Within HSE06, an isolated sheet of HfSSe (remark: doubtful) is found to have a conduction band minimum below the vacuum level of 4.74 eV.
Within r²SCAN, a (101̄0)-oriented 2H-AlP surface (t_film = 16.7 Å) is found to have a conduction band minimum below the vacuum level of 3.81 eV.
Within GGA-PBE, a (112̄0)-oriented Zn₃SSe₂ surface (space group P3m1, trigonal) (t_film = 6.0 Å) is found to have a conduction band minimum below the vacuum level of 3.75 eV.
Within RPBE, a (010)-oriented SiO₂ surface (space group Cc, monoclinic) (t_film = 13.2 Å) is found to have a conduction band minimum below the vacuum level of 4.33 eV. In experiments on SiO2 (amorphous), the electron affinity is 0.9 eV (300 K, approximate).
a (010)-oriented AlInGa₄P₄As₂ surface (space group Cm, monoclinic) (t_film = 17.8 Å) was studied in PBE+D3(BJ), where its conduction band minimum below the vacuum level equals 4.35 eV.
Within HSE06, the (100) surface of Sn2SSe (space group Pmn21) (4.1 Å film) is found to have a conduction band minimum below the vacuum level of 3.89 eV.
Within PBEsol+D3, a (0001)-oriented phenacite-type Ge₃N₄ surface (t_film = 7.7 Å) is found to have a conduction band minimum below the vacuum level of 5.06 eV.
Within HSE06@PBE, a (110)-oriented zinc-blende GaP surface (space group F4̄3m, cubic) (t_film = 15.4 Å) is found to have a conduction band minimum below the vacuum level of 4.00 eV. In the lab, it shows an electron affinity of 3.45 eV (single crystal, (110) face, cleaved surface, approximate preliminary value, photoemission).
An isolated sheet of W₂S₃Se (space group P2/m, monoclinic) (thickness of 2 layers) was studied in PBE+D3(BJ), where its conduction band minimum below the vacuum level equals 4.13 eV.
Within PBE0@PBE, a (001)-oriented SiGe surface (space group C2/m, monoclinic) (H-terminated 10.2 Å slab) is found to have a conduction band minimum below the vacuum level of 3.04 eV.
Within HSE06@PBE, a (010)-oriented InGaS₃ surface (space group Cm, monoclinic) (t_film = 5.8 Å) is found to have a conduction band minimum below the vacuum level of 4.06 eV.
Within HSE06@PBE, the (110) surface of ZrSnS4 (space group Imma) (7.7 Å film) is found to have a conduction band minimum below the vacuum level of 4.91 eV.
a (110)-oriented double perovskite Ba₂CaMoO₆ surface (t_film = 8.9 Å) was studied in GGA-PBEsol, where its conduction band minimum below the vacuum level equals 3.28 eV.
Within HSE06, a neutral Ga vacancy defect (Vac_Ga) in a sheet of InGaS₂ (periodic cell with 36 atoms) (remark: doubtful) is found to have a conduction band minimum below the vacuum level of 6.29 eV.
Within HSE06@PBE, a sheet of SnPtS4 (space group P2/m) (3 layers) is found to have a conduction band minimum below the vacuum level of 4.69 eV.
Within LDA, a (110)-oriented rutile GeO₂ surface (space group P4₂/mnm, tetragonal) (t_film = 9.5 Å) is found to have a conduction band minimum below the vacuum level of 6.83 eV.